First-principles data

sapphire (Al2O3), Y–Y complex (Y(Al)–Y(Al)), charge -1, spin 1/2, about C1 symmetry, nucleus: Al with 6 O at 1.81 to 1.99 Å, 4.73 Å from the atom with the most spin by hybrid DFT (HSE06) (remark: the isotropic part lacks core polarization) -> isotropic component of the aluminum-27 hyperfine interaction 46.1 MHz, ²⁷Al dipolar hyperfine coupling b (A_∥ = a_iso + 2b) 1.47 MHz
wurtzite AlN, vacancy–Mg complex (V(N)–Mg(Al)), charge +1, spin 1/2, about Cs symmetry, nucleus: Al with 3 N at 1.83 to 1.85 Å, with the most spin, mean of 2 alike by r²SCAN on HSE06 geometries (remark: the isotropic part lacks core polarization) -> isotropic component of the aluminum-27 hyperfine interaction 73.1 MHz, ²⁷Al dipolar hyperfine coupling b (A_∥ = a_iso + 2b) 13.5 MHz